amorphous SiO2 with 4.1 OH per nm², gain peak (mostly the Si-H stretch of SiH2 bonded to I and O) in the infrared difference spectrum (after less before, reacting groups only, field normal to the surface, 20 cm-1 line width) of the step O-H* + SiH2I2 → O-SiH2I* + HI, 1.5 nm² cell by r2SCAN+rVV10 (remark: such values missed their lab check in r2SCAN+rVV10; one small patch, and a learned potential made the glass; the product may have lower forms) -> ω_harm 2284 1/cm
hydrogen-terminated Si(001) 2×1 surface, band of the symmetric B-H stretch of BH2 bonded to two Si (one mode per cell) at the reacting site after the step BH3(g) + H* → BH2* + H2(g) (at a surface Si atom), 2.4 nm² cell by rev-vdW-DF2 (remark: the product may have lower forms) -> ω_harm 2409 1/cm
(0001)-oriented β-Si₃N₄ with 6.0 NH₂ and 6.0 NH surface species per nm², band of the C-H stretch of CH3 bonded to N (the 2nd highest in wavenumber of 3 such; 3 modes per cell) at the reacting site after the step N-H* + SiMe2(NMe2)2 → N-SiMe(NMe2)2* + CH4, 1.5 nm² cell by rev-vdW-DF2 (remark: such values missed their lab check in r2SCAN+rVV10; the product may have lower forms) -> intensity-weighted ⟨ν̃_harm⟩ 2884 1/cm
hydroxylated monoclinic HfO2(-111), with 2.3 terminal OH and 2.3 bridging OH per nm², band of the O-H stretch of OH bonded to two Hf (one mode per cell) at the reacting site before the step O-HfCl3* + H2O → O-HfCl2(OH)* + HCl (earlier: HfCl4 binds at O-H and loses Cl as HCl), 1.3 nm² cell by DFT-PBEsol (remark: such values missed their lab check in r2SCAN+rVV10) -> ω_harm 3657 1/cm
4H-SiC(0001) with 1 ML of OH atop the surface Si atoms, band of the bend of OH bonded to Si (the higher in wavenumber of 2 such; one mode per cell), 1.0 nm² cell by rev-vdW-DF2 (remark: an idealized termination) -> ω_harm 1056 1/cm